DFT results

crystal, symmetry, case, theory, remark, result
CrSBr (chromium thiobromide), Pmmn, -, vdW-DF-cx, -, V/N 21.4 Å3/atom
Li2Ca2AsSb, P4mm, -, PBE, -, V/N 29.9 Å3/atom
NbW3, Fm-3m, -, PBE, -, V/N 16.5 Å3/atom
AgInAu2Sn, P3m1, +2.4% biaxial strain in the (10-10) plane, PBE, -, lattice constant c 6.269 Å; density ρ 10.70 g/cm^3; average nearest-neighbor distance 2.829 Å; minimum first-shell coordination distance d_min of Sn 2.837 Å; longest Sn–X distance (X = first-shell neighbor) 3.691 Å; (10-10) out-of-plane strain -3.583 %
AlGa3O6, Cm, +1% uniaxial strain along [001], PET-MAD-S 1.6 (machine-learned potential), -, V/N 10.2 Å3/atom
Pt4Se3S3Te2, -, freestanding sheet, LDA, doubtful, E_vac − E_CBM 4.98 eV
MoReS6, P4/m, at 6 GPa, PBEsol, -, theoretical band gap Eg 0.00 eV
Ga5BN6, R3, -, mBJ, -, directionally averaged hole effective mass (harmonic mean) 0.636 m0